Simulation summary

compound, space group, system, method, remark, result
Pt2FeTi, -, "(100) slab, ~8 Å thick ({110} of the parent tetragonal lattice)", LDA, doubtful, computed band gap 0.0 eV
Zn2AgBa, R-3m, -, r2SCAN, -, density of states within about 0.2 eV of the Fermi level 0.628 states/eV per atom; mean Fermi velocity 5.334 10⁵ m/s
NaHF2, Pnnm, -, PBEsol, doubtful, hole mass (harmonic mean over directions) 7.816 m_e
RuTiO3, P2_1/m, "Ti-site Cd (CdTi), 1 in every 8 substituted", TASK, -, net spin moment of the cell 2 μB; largest spin moment on one atom 0.935 μB
LaBiO4, C2/c, "(001) surface, 6.2 Å film", LDA, -, ionization energy 5.8 eV
copper (Cu), R-3m, "(10-11) surface plane, d_slab = 10.8 Å", LDA, -, density of states within about 0.2 eV of the Fermi level 0.297 states/eV per atom
Sn2VS4Se2, C2/m, "atomically thin sheet, 1L nanosheet", PBEsol+DMFT, -, largest lasting moment of a d shell in the paramagnet 1.191 μB; largest instantaneous moment of a d shell 1.941 μB; mass enhancement of the quasiparticles 2.021
KNaCd2Sb2, P-3m1, "(11-20) surface, 7.2 Å film", r2SCAN, -, computed band gap 0.4 eV
AuPd8Fe2, C2/m, -, PBEsol+DMFT, -, computed band gap 0.0 eV
La3FeAl3Si2, P-62m, "(10-10) surface, 18.3 Å film", HSE06, -, computed band gap 0.0 eV
InCu3Se4(1 0 0) surface, I-42m, d_slab = 14.0 Å, HSE06, -, computed band gap 0.0 eV
FeLaBa2O6, Fm-3m, "La-site Sc (ScLa), 1 in every 4 substituted", r2SCAN, -, lattice constant a 8.306 Å; mean distance from the doped site to its 6 nearest neighbours 2.168 Å; change in volume per atom -3.034 %